{"formula": "Li2Pt", "sg": "P6/mmm", "xc": "GGA-PBE", "electronic DOS in a window of about ±0.2 eV centered on the Fermi energy [states/eV per atom]": 0.233, "Fermi-surface average of v_F [10⁵ m/s]": 8.114}
{"formula": "dicesium trisulfide (Cs2S3)", "sg": "Cmc2_1", "case": "(100) slab, 7.6 Å thin film", "xc": "GGA-PBE", "electron affinity (EA) [eV]": 2.0}
{"formula": "InAl2P3(11-20) surface", "sg": "P3m1", "case": "6.0 Å thin film", "xc": "DFT-LDA", "E_vac − E_VBM [eV]": 5.7}
{"formula": "beta-InSe", "sg": "P63/mmc", "xc": "DFT-LDA", "V/N [Å3/atom]": 28}